{"formula": "Li2YSbTe2Se2", "sg": "P2/m", "xc": "DFT (PBEsol)", "volume [Å³/atom]": 25.2}
{"formula": "MgZr3", "sg": "Pm-3m", "xc": "PBEsol+SOC", "volume [Å³/atom]": 21.6}
{"formula": "CaTiPt2In", "sg": "I-4m2", "xc": "DFT (LDA)", "volume [Å³/atom]": 19.8}
{"formula": "La3GdY4Bi4", "sg": "C2/m, no. 12", "xc": "DFT (PBEsol)", "volume [Å³/atom]": 29.3}
{"formula": "PtP2O2", "sg": "R-3m, no. 166", "case": "at 3 GPa", "xc": "rVV10", "volume [Å³/atom]": 15.3}
{"formula": "Rh2Al2Sn", "sg": "P-3m1, no. 164", "xc": "DFT (r2SCAN)", "volume [Å³/atom]": 16.7}
{"formula": "Lu3TeS2", "sg": "P-3m1, no. 164", "xc": "DFT (PBEsol)", "volume [Å³/atom]": 21.1}
{"formula": "InGaTlSb3", "sg": "Cc, no. 9", "xc": "DFT (LDA)", "volume [Å³/atom]": 32.3}
{"formula": "SrCu", "sg": "R-3m", "xc": "DFT (r2SCAN)", "volume [Å³/atom]": 31.1}
{"formula": "NaGaSSe", "sg": "I2_12_12_1, no. 24", "xc": "r2SCAN+SOC", "volume [Å³/atom]": 24.5}
{"formula": "ordered Mg0.5Zn0.5O", "sg": "P3m1, no. 156", "xc": "DFT (PBEsol)", "volume [Å³/atom]": 11.8}
{"formula": "ordered LaAl0.5Ga0.5O3", "sg": "R-3, no. 148", "xc": "DFT (r2SCAN)", "volume [Å³/atom]": 11.3}